Q: What does DFT (r2SCAN) give for Au4AgMn (P4/mmm, no. 123)?
A: The sizes of spin moments (with spin-orbit coupling, Mn) is 4.24 μB.

Task: estimate the r2SCAN+rVV10 result for MnSr4As4 (P4_2/nmc, no. 137).
Answer: quadrupole coupling size (Mn) 11.7 MHz, highest NQR line (Mn) 3.52 MHz, field gradient Vzz (As) 3.88 ×10²¹ V/m², field gradient's asymmetry (As) 0.31, quadrupole coupling size (As) 29.2 MHz and highest NQR line (As) 14.8 MHz

Q: What does DFT (r2SCAN) give for MnIr2Ga4 (R-3m)?
A: The field gradient Vzz (Mn) is 0.80 ×10²¹ V/m², the field gradient's asymmetry (Mn) is 0.00, the quadrupole coupling size (Mn) is 6.36 MHz and the highest NQR line (Mn) is 1.91 MHz.

Q: What does DFT (r2SCAN) give for Ga9AgSc2 (P4/mmm, no. 123)?
A: The unscreened plasma energy of free electrons is 5.62 eV, the least unscreened plasma energy over polarisations is 5.06 eV, the lowest plasmon is 14.27 eV, the plasmonic quality −ε1/ε2 at 633 nm is 0.71, the sunlight absorbed by an opaque piece is 25 % and the daylight through a 10 nm film is 11 %.